Simulation summary

formula	symmetry	method	result
tetragonal NiPdPt4	P4/mmm, no. 123	HSE06	theoretical E_gap 0.0 eV
Sr2CoPtO6	P21/c	r²SCAN+U	average volume of strontium atoms by Bader partitioning 15.4 Å3; average volume of cobalt atoms by Bader partitioning 7.5 Å3; average volume of platinum atoms by Bader partitioning 11.4 Å3; average volume of oxygen atoms by Bader partitioning 12.0 Å3
monoclinic GaAl2As3	Cc, no. 9	r2SCAN	Ga 4s electron count per atom (filled states) 1.1; VBM-referenced center of mass of the occupied Ga 4s partial DOS -6.72 eV; Ga 4p electron count per atom (filled states) 1.8; Al 3p electron count per atom (filled states) 1.7; As 4s electron count per atom (filled states) 1.4; VBM-referenced center of mass of the occupied As 4s partial DOS -10.81 eV
hexagonal Zr4AuInC2	P-6m2, no. 187	r2SCAN	saturation magnetisation μ_0M_s 0.056 T; spin polarization P at the Fermi energy 16 %
C14H4Cl2N2O6	P21/c	r²SCAN+rVV10	theoretical minimum direct band gap 2.31 eV
CaLaRhGa	Amm2	r2SCAN	compression modulus 54 GPa
Yb3P6O6N8	P-3	r²SCAN shifted to the HSE06 gap	lowest photon energy with direct absorption coefficient α_dir ≥ 1 μm⁻¹ 3.57 eV; theoretical blueshift of the absorption onset from the bandgap 0.42 eV; lowest photon energy with direct absorption coefficient α_dir ≥ 10 μm⁻¹ 4.75 eV; direct absorption coefficient at 589 nm 0.00 per μm; theoretical maximum power conversion efficiency of a 0.5 μm thick solar cell from direct absorption 1.2 %
Gd2(CN2)NCl	Cmmm	r2SCAN	average volume of gadolinium atoms by Bader partitioning 16.0 Å3; average volume of carbon atoms by Bader partitioning 6.2 Å3; average volume of nitrogen atoms by Bader partitioning 15.5 Å3; average volume of chlorine atoms by Bader partitioning 28.0 Å3